DFT results

With PBEsol, we obtain for TiMn2 [P63/mmc] a total magnetic moment per atom of 0.00 μ_B/atom. Calculations on Al2MgGe2 [P-3m1] with PBE yield a shear modulus of 28 GPa and an E-modulus of 72 GPa. Calculations on Sc2S3-type Lu2Se3 with r2SCAN yield a crystallographic density Dx of 7.21 g/cm3 and an E_coh of 5.34 eV/atom. Calculations on Ag2CsSb [I41/amd] with r2SCAN yield a V/N of 39.1 Å^3/atom. Calculations on Nb4KO5F [P4/mmm] with r2SCAN yield an E_f of -2.55 eV/atom. Calculations on Co7Fe7Si2 [P-43m] with r2SCAN yield a maximum on-site magnetic moment of 2.86 μB, a magnetization of 1.95 T, an unsigned degree of spin polarisation at EF of 8 % and an E(lowest non-FM order) − E(FM) of 153 meV per magnetic atom. Calculations on Sr2Cu3O4Cl2 [I4/mmm] with r2SCAN+rVV10 yield a crystallographic density Dx of 4.50 g/cm3, a signed distance to the hull of all other phases (positive above) of 41 meV/atom and an E_coh of 4.57 eV/atom. With HSE06, we obtain for UNa4O5 [I4/m] a calculated minimum vertical gap between the valence and conduction bands of 4.17 eV.